Calculations on CuHfN2 in P3m1 (uniaxial ε_[0001] = -4.5%, ε⊥ = 0) with rSCAN yield a density of electronic states g(E) within roughly 0.2 eV on either side of the Fermi level of 0.793 states/eV per atom and a mean Fermi speed of 2.739 10⁵ m/s.
With PBE+D3(BJ), we obtain for GaP in R-3m an energy relative to zinc blende of 127.9 meV atom⁻¹.
With LDA, we obtain for Pb4ZnSe5 in I4/mmm (remark: doubtful: the gap is so narrow that the bands may be inverted) a CBM effective mass of 0.21 m_0.
With MACE-MPA-0 (machine-learned potential), we obtain for NbTi3O8 in Pmm2 (shear strain of +2.25% between the [010] and [100] directions) an elastic strain energy of 0.670 meV atom⁻¹ and a σ_shear of 0.528 GPa.